[r²SCAN with a full core hole] amorphous oxide with a metal composition of In:Ga:Zn = 3:1:2, O atom (neighbours Zn at 1.95 Å (which has 4 O), In at 2.06 Å (6 O), In at 2.08 Å (5 O)), defect-free, quenched sample 7, 1 eV broadening, energy scale calibrated to ZnO's measured peak (remark: such values missed their lab check; a learned potential made the glass): onset of the O K-edge absorption (where the cross-section reaches 0.25 Mb) = 531.27 eV, centroid of the O K-edge absorption (over 528 to 548 eV) = 538.53 eV, peak energy of the O K-edge absorption (1st of 5 peaks) = 533.2 eV, peak energy of the O K-edge absorption (2nd of 5 peaks) = 534.7 eV, peak energy of the O K-edge absorption (3rd of 5 peaks) = 538.0 eV, peak energy of the O K-edge absorption (4th of 5 peaks) = 540.6 eV
[LAK with a full core hole on r²SCAN geometries] amorphous indium-gallium oxide (1:1 In:Ga), O atom (neighbours Ga at 1.83 Å (which has 4 O), In at 2.08 Å (5 O), In at 2.22 Å (6 O)), defect-free, quenched sample 5, 1 eV broadening, energy scale calibrated to ZnO's measured peak (remark: such values missed their lab check; a learned potential made the glass): onset of the O K-edge absorption (where the cross-section reaches 0.25 Mb) = 531.64 eV, centroid of the O K-edge absorption (over 528 to 548 eV) = 538.48 eV, peak energy of the O K-edge absorption (1st of 4 peaks) = 533.0 eV, peak energy of the O K-edge absorption (2nd of 4 peaks) = 536.5 eV, peak energy of the O K-edge absorption (3rd of 4 peaks) = 539.3 eV, peak energy of the O K-edge absorption (4th of 4 peaks) = 542.9 eV
[r²SCAN with a full core hole] amorphous gallium-zinc oxide (2:1 Ga:Zn), O atom (neighbours Ga at 1.79 Å (which has 4 O), Zn at 1.89 Å (4 O), Zn at 1.98 Å (4 O)), defect-free, quenched sample 7, 1 eV broadening, energy scale calibrated to ZnO's measured peak (remark: such values missed their lab check; a learned potential made the glass): onset of the O K-edge absorption (where the cross-section reaches 0.25 Mb) = 532.30 eV, centroid of the O K-edge absorption (over 528 to 548 eV) = 538.74 eV, peak energy of the O K-edge absorption (1st of 2 peaks) = 534.0 eV, peak energy of the O K-edge absorption (2nd of 2 peaks) = 536.1 eV
[LAK with a full core hole on r²SCAN geometries] amorphous gallium-zinc oxide (1:2 Ga:Zn), O atom (neighbours Ga at 1.90 Å (which has 4 O), Ga at 2.00 Å (5 O), Zn at 2.03 Å (4 O), Zn at 2.09 Å (4 O)), defect-free, quenched sample 4, 1 eV broadening, energy scale calibrated to ZnO's measured peak (remark: such values missed their lab check; a learned potential made the glass): onset of the O K-edge absorption (where the cross-section reaches 0.25 Mb) = 532.36 eV, centroid of the O K-edge absorption (over 528 to 548 eV) = 538.85 eV, peak energy of the O K-edge absorption (1st of 2 peaks) = 534.2 eV, peak energy of the O K-edge absorption (2nd of 2 peaks) = 537.8 eV
[r²SCAN with half a core hole] underdense amorphous InGaZnO4 of density 5.24 g/cm³, O atom (neighbours Ga at 1.86 Å (which has 4 O), In at 2.19 Å (5 O), In at 2.33 Å (5 O), In at 2.36 Å (5 O)), defect-free, quenched sample 5, 1 eV broadening, energy scale calibrated to ZnO's measured peak (remark: such values missed their lab check; a learned potential made the glass): onset of the O K-edge absorption (where the cross-section reaches 0.25 Mb) = 531.45 eV, centroid of the O K-edge absorption (over 528 to 548 eV) = 538.69 eV, peak energy of the O K-edge absorption (1st of 2 peaks) = 533.3 eV, peak energy of the O K-edge absorption (2nd of 2 peaks) = 539.2 eV
[r²SCAN with half a core hole] amorphous oxide with a metal composition of In:Ga:Zn = 3:1:1, O atom (neighbours Zn at 1.91 Å (which has 4 O), In at 2.04 Å (4 O), In at 2.11 Å (5 O); 2.33 Å from the defect) at an O vacancy (charge 0; the missing O was bonded to 2 In and 2 Zn; nearest metals Zn at 1.5 Å, In at 1.9 Å, In at 2.3 Å, Zn at 2.3 Å and Zn at 3.5 Å), 1 eV broadening, energy scale calibrated to ZnO's measured peak (remark: such values missed their lab check; a learned potential made the glass; it may ionize in a larger cell): onset of the O K-edge absorption (where the cross-section reaches 0.25 Mb) = 530.82 eV, centroid of the O K-edge absorption (over 528 to 548 eV) = 538.44 eV, peak energy of the O K-edge absorption (1st of 3 peaks) = 534.7 eV, peak energy of the O K-edge absorption (2nd of 3 peaks) = 539.1 eV, peak energy of the O K-edge absorption (3rd of 3 peaks) = 543.6 eV
[r²SCAN with half a core hole] glassy In2O3, O atom (neighbours In at 2.12 Å (which has 6 O), In at 2.14 Å (6 O), In at 2.16 Å (5 O)), defect-free, quenched sample 6, 1 eV broadening, energy scale calibrated to ZnO's measured peak (remark: such values missed their lab check; a learned potential made the glass): onset of the O K-edge absorption (where the cross-section reaches 0.25 Mb) = 531.13 eV, centroid of the O K-edge absorption (over 528 to 548 eV) = 537.99 eV, peak energy of the O K-edge absorption (1st of 2 peaks) = 533.2 eV, peak energy of the O K-edge absorption (2nd of 2 peaks) = 538.2 eV
[LAK with a full core hole on r²SCAN geometries] amorphous indium-zinc oxide (5:1 In:Zn), O atom (neighbours In at 2.19 Å (which has 5 O), In at 2.22 Å (5 O), In at 2.23 Å (5 O), In at 2.44 Å (6 O)), defect-free, quenched sample 4, 1 eV broadening, energy scale calibrated to ZnO's measured peak (remark: such values missed their lab check; a learned potential made the glass): onset of the O K-edge absorption (where the cross-section reaches 0.25 Mb) = 531.50 eV, centroid of the O K-edge absorption (over 528 to 548 eV) = 537.73 eV, peak energy of the O K-edge absorption (the only peak) = 534.0 eV
[r²SCAN with half a core hole] amorphous In-Zn oxide (In:Zn = 1:5), O atom (neighbours Zn at 1.94 Å (which has 4 O), Zn at 1.96 Å (4 O), Zn at 1.96 Å (4 O), Zn at 2.03 Å (5 O)), defect-free, quenched sample 5, 1 eV broadening, energy scale calibrated to ZnO's measured peak (remark: such values missed their lab check; a learned potential made the glass): onset of the O K-edge absorption (where the cross-section reaches 0.25 Mb) = 532.11 eV, centroid of the O K-edge absorption (over 528 to 548 eV) = 539.00 eV, peak energy of the O K-edge absorption (1st of 3 peaks) = 534.5 eV, peak energy of the O K-edge absorption (2nd of 3 peaks) = 537.3 eV, peak energy of the O K-edge absorption (3rd of 3 peaks) = 543.1 eV
[r²SCAN with a full core hole] amorphous In-Ga-Zn oxide (In:Ga:Zn = 3:2:1), O atom (neighbours Ga at 1.84 Å (which has 4 O), Zn at 1.96 Å (4 O), In at 2.04 Å (4 O); 2.72 Å from the defect) at an O vacancy (charge +2; the missing O was bonded to 2 In and 1 Zn; nearest metals In at 2.3 Å, In at 2.6 Å, Zn at 2.8 Å, Ga at 2.9 Å and Ga at 3.4 Å), 1 eV broadening, energy scale calibrated to ZnO's measured peak (remark: such values missed their lab check; a learned potential made the glass): onset of the O K-edge absorption (where the cross-section reaches 0.25 Mb) = 531.49 eV, centroid of the O K-edge absorption (over 528 to 548 eV) = 538.70 eV, peak energy of the O K-edge absorption (1st of 3 peaks) = 535.1 eV, peak energy of the O K-edge absorption (2nd of 3 peaks) = 537.9 eV, peak energy of the O K-edge absorption (3rd of 3 peaks) = 547.0 eV
[r²SCAN with a full core hole] amorphous oxide with a metal composition of In:Ga:Zn = 1:3:6, O atom (neighbours Zn at 1.88 Å (which has 3 O), Ga at 1.94 Å (4 O), Zn at 2.04 Å (4 O), Zn at 2.22 Å (4 O); 2.75 Å from the defect) at an O vacancy (charge +2; the missing O was bonded to 4 Zn; nearest metals Zn at 2.1 Å, Zn at 2.6 Å, Zn at 2.8 Å, Zn at 2.9 Å and Ga at 3.5 Å), 1 eV broadening, energy scale calibrated to ZnO's measured peak (remark: such values missed their lab check; a learned potential made the glass): onset of the O K-edge absorption (where the cross-section reaches 0.25 Mb) = 532.22 eV, centroid of the O K-edge absorption (over 528 to 548 eV) = 538.45 eV, peak energy of the O K-edge absorption (1st of 3 peaks) = 534.6 eV, peak energy of the O K-edge absorption (2nd of 3 peaks) = 538.0 eV, peak energy of the O K-edge absorption (3rd of 3 peaks) = 544.2 eV
[r²SCAN with half a core hole] amorphous indium-zinc oxide (1:1 In:Zn), O atom (neighbours In at 2.05 Å (which has 4 O), In at 2.06 Å (5 O), In at 2.15 Å (6 O); 3.3 Å from the defect) at an O vacancy (charge +2; the missing O was bonded to 4 In; nearest metals In at 2.3 Å, In at 2.5 Å, In at 2.7 Å, In at 2.8 Å and Zn at 3.1 Å), 1 eV broadening, energy scale calibrated to ZnO's measured peak (remark: such values missed their lab check; a learned potential made the glass; includes a lasting rearrangement of the glass): onset of the O K-edge absorption (where the cross-section reaches 0.25 Mb) = 530.72 eV, centroid of the O K-edge absorption (over 528 to 548 eV) = 538.18 eV, peak energy of the O K-edge absorption (1st of 2 peaks) = 533.1 eV, peak energy of the O K-edge absorption (2nd of 2 peaks) = 539.5 eV
[r²SCAN with a full core hole] amorphous gallium-zinc oxide (1:1 Ga:Zn), O atom (neighbours Ga at 1.85 Å (which has 4 O), Zn at 1.95 Å (4 O), Zn at 1.98 Å (4 O)), defect-free, quenched sample 2, rearranged to a lower form, 1 eV broadening, energy scale calibrated to ZnO's measured peak (remark: such values missed their lab check; a learned potential made the glass): onset of the O K-edge absorption (where the cross-section reaches 0.25 Mb) = 531.99 eV, centroid of the O K-edge absorption (over 528 to 548 eV) = 538.55 eV, peak energy of the O K-edge absorption (1st of 3 peaks) = 535.1 eV, peak energy of the O K-edge absorption (2nd of 3 peaks) = 537.8 eV, peak energy of the O K-edge absorption (3rd of 3 peaks) = 543.7 eV
[LAK with a full core hole on r²SCAN geometries] amorphous In-Ga-Zn oxide (In:Ga:Zn = 1:4:1), O atom (of those within 4 Å) whose 1s level changes most at an O vacancy (charge +2) (remark: such values missed their lab check; a learned potential made the glass; most sites include a lasting rearrangement of the glass): onset of the O K-edge absorption (where the cross-section reaches 0.25 Mb, with 1 eV broadening, calibrated to ZnO's measured peak, mean over the 3 sites where it's bonded to 1 Ga and 2 Zn) = 531.83 eV, onset of the O K-edge absorption (where the cross-section reaches 0.25 Mb, with 1 eV broadening, calibrated to ZnO's measured peak, mean over the 3 sites where it's bonded to 2 In and 2 Ga) = 531.88 eV, onset of the O K-edge absorption (where the cross-section reaches 0.25 Mb, with 1 eV broadening, calibrated to ZnO's measured peak, mean over the 5 sites where it's bonded to 1 In and 2 Ga) = 531.82 eV, onset of the O K-edge absorption (where the cross-section reaches 0.25 Mb, with 1 eV broadening, calibrated to ZnO's measured peak, mean over the 3 sites where it's bonded to 1 In, 1 Ga and 1 Zn) = 531.61 eV, centroid of the O K-edge absorption (over 528 to 548 eV, with 1 eV broadening, calibrated to ZnO's measured peak, mean over 34 sites) = 538.61 eV, centroid of the O K-edge absorption (over 528 to 548 eV, with 1 eV broadening, calibrated to ZnO's measured peak, lowest of 34 sites) = 537.96 eV
[r²SCAN with half a core hole] amorphous oxide with a metal composition of In:Ga:Zn = 5:1:6, O atom (neighbours In at 2.06 Å (which has 6 O), In at 2.08 Å (5 O), In at 2.14 Å (6 O); 3.62 Å from the defect) at an O vacancy (charge 0; the missing O was bonded to 4 Zn; nearest metals Zn at 1.5 Å, Zn at 1.6 Å, Zn at 1.7 Å, Zn at 2.9 Å and Zn at 3.2 Å), 1 eV broadening, energy scale calibrated to ZnO's measured peak (remark: such values missed their lab check; a learned potential made the glass): onset of the O K-edge absorption (where the cross-section reaches 0.25 Mb) = 531.19 eV, centroid of the O K-edge absorption (over 528 to 548 eV) = 538.42 eV, peak energy of the O K-edge absorption (1st of 2 peaks) = 533.4 eV, peak energy of the O K-edge absorption (2nd of 2 peaks) = 537.7 eV
[LAK with a full core hole on r²SCAN geometries] amorphous indium-gallium oxide (1:2 In:Ga), O atom (neighbours Ga at 1.82 Å (which has 4 O), Ga at 1.96 Å (3 O), In at 2.10 Å (5 O); 2.35 Å from the defect) at an O vacancy (charge 0; the missing O was bonded to 1 In and 2 Ga; nearest metals Ga at 1.5 Å, In at 1.9 Å, Ga at 2.4 Å, In at 3.2 Å and Ga at 3.6 Å), 1 eV broadening, energy scale calibrated to ZnO's measured peak (remark: such values missed their lab check; a learned potential made the glass): onset of the O K-edge absorption (where the cross-section reaches 0.25 Mb) = 531.83 eV, centroid of the O K-edge absorption (over 528 to 548 eV) = 538.51 eV, peak energy of the O K-edge absorption (1st of 2 peaks) = 533.6 eV, peak energy of the O K-edge absorption (2nd of 2 peaks) = 537.1 eV